DFT results

Crystal; Symmetry; Case; Functional; Result; experiment
monoclinic Ba2BiTaO6; -; +1.5% uniaxial deformation along [001], cell otherwise fixed; DFT-PBEsol; "strong-absorption onset (α = 10 μm⁻¹) 3.218 eV; R at 589 nm 20.04 %; index of refraction n for 589 nm light 2.621; Im(ñ) at 589 nm 0.000; index of refraction n for 193 nm light 1.752; Im(ñ) at 193 nm 1.326"; -
CsLi3Ta4O12; Im-3; -; DFT (r2SCAN); "strong-absorption onset (α = 10 μm⁻¹) 3.448 eV; R at 589 nm 17.29 %; index of refraction n for 589 nm light 2.424; Im(ñ) at 589 nm 0.000; index of refraction n for 193 nm light 1.913; Im(ñ) at 193 nm 1.651"; -
layered hexagonal MgMoN2; -; -; hybrid DFT (HSE06); "strong-absorption onset (α = 10 μm⁻¹) 2.645 eV; R at 589 nm 30.51 %; index of refraction n for 589 nm light 3.468; Im(ñ) at 589 nm 0.001; index of refraction n for 193 nm light 3.172; Im(ñ) at 193 nm 1.596"; -
Be1 S3 Te1 Zn3; R3m, no. 160; -; DFT-PBEsol; "strong-absorption onset (α = 10 μm⁻¹) 3.191 eV; R at 589 nm 23.30 %; index of refraction n for 589 nm light 2.864; Im(ñ) at 589 nm 0.074; index of refraction n for 193 nm light 2.080; Im(ñ) at 193 nm 2.515"; -
Ga2 S2 Se1 Te1 Zn1; P1, no. 1; -; SCAN; "strong-absorption onset (α = 10 μm⁻¹) 2.729 eV; R at 589 nm 25.83 %; index of refraction n for 589 nm light 3.063; Im(ñ) at 589 nm 0.101; index of refraction n for 193 nm light 2.131; Im(ñ) at 193 nm 2.147"; -
Cd3ZnS4; R-3m; -; hybrid DFT (HSE06); "strong-absorption onset (α = 10 μm⁻¹) 3.383 eV; R at 589 nm 24.00 %; index of refraction n for 589 nm light 2.921; Im(ñ) at 589 nm 0.008; index of refraction n for 193 nm light 1.663; Im(ñ) at 193 nm 2.158"; -
Bi1 Li2 O6 Ta1; R3, no. 146; sheared by +4.5% between the [0001] and [11-20] axes; DFT-PBEsol; "strong-absorption onset (α = 10 μm⁻¹) 2.182 eV; R at 589 nm 28.69 %; index of refraction n for 589 nm light 3.272; Im(ñ) at 589 nm 0.320; index of refraction n for 193 nm light 1.695; Im(ñ) at 193 nm 1.217"; -
Al1 Ca2 O6 Ta1; Fm-3m, no. 225; -; DFT (r2SCAN); "strong-absorption onset (α = 10 μm⁻¹) 4.986 eV; R at 589 nm 12.63 %; index of refraction n for 589 nm light 2.103; Im(ñ) at 589 nm 0.000; index of refraction n for 193 nm light 1.910; Im(ñ) at 193 nm 0.891"; -
Bi2 S4 Sr1; Cmcm, no. 63; -; DFT-PBEsol; "strong-absorption onset (α = 10 μm⁻¹) 1.925 eV; R at 589 nm 43.98 %; index of refraction n for 589 nm light 4.755; index of refraction n for 193 nm light 1.442; Im(ñ) at 193 nm 1.548"; -
Al2 As1 B1 N2; P3m1, no. 156; -; DFT (r2SCAN); "strong-absorption onset (α = 10 μm⁻¹) 3.727 eV; R at 589 nm 20.26 %; index of refraction n for 589 nm light 2.637; Im(ñ) at 589 nm 0.015; index of refraction n for 193 nm light 2.623; Im(ñ) at 193 nm 1.393"; -
As2 Ba1 Nb2 O9; I4/mmm, no. 139; -; r²SCAN+D3(BJ); "strong-absorption onset (α = 10 μm⁻¹) 3.218 eV; R at 589 nm 21.56 %; index of refraction n for 589 nm light 2.734; Im(ñ) at 589 nm 0.004; index of refraction n for 193 nm light 1.829; Im(ñ) at 193 nm 1.373"; -
Ca2 Lu1 O6 Sb1; C2/m, no. 12; -; hybrid DFT (HSE06); "strong-absorption onset (α = 10 μm⁻¹) 6.249 eV; R at 589 nm 9.290 %; index of refraction n for 589 nm light 1.877; Im(ñ) at 589 nm 0.000; index of refraction n for 193 nm light 2.439; Im(ñ) at 193 nm 0.266"; -
Rb4 Se1 Te3; Pm, no. 6; lattice fixed to that of Cs4Te3Se; Hartree-Fock; "strong-absorption onset (α = 10 μm⁻¹) 7.604 eV; R at 589 nm 6.309 %; index of refraction n for 589 nm light 1.671; Im(ñ) at 589 nm 0.000; index of refraction n for 193 nm light 1.919; Im(ñ) at 193 nm 0.000"; -
Pt2 S4 Se2 Zr1; P3m1, no. 156; -; hybrid DFT (HSE06); "strong-absorption onset (α = 10 μm⁻¹) 1.876 eV; R at 589 nm 46.31 %; index of refraction n for 589 nm light 5.040; Im(ñ) at 589 nm 1.035; index of refraction n for 193 nm light 2.297; Im(ñ) at 193 nm 1.623"; -
Be1 Mg2 Se1 Te2; Imm2, no. 44; -; hybrid DFT (HSE06); "strong-absorption onset (α = 10 μm⁻¹) 4.297 eV; R at 589 nm 17.38 %; index of refraction n for 589 nm light 2.430; Im(ñ) at 589 nm 0.000; index of refraction n for 193 nm light 2.397; Im(ñ) at 193 nm 2.420"; -
C1 Si1; P3m1, no. 156; +2% uniaxial strain parallel to [1-100]; B1WC; "strong-absorption onset (α = 10 μm⁻¹) 5.626 eV; R at 589 nm 19.16 %; index of refraction n for 589 nm light 2.557; Im(ñ) at 589 nm 0.000; index of refraction n for 193 nm light 3.832; Im(ñ) at 193 nm 0.645"; unstrained C1 Si1 (phase not stated): refractive index 2.68 (average)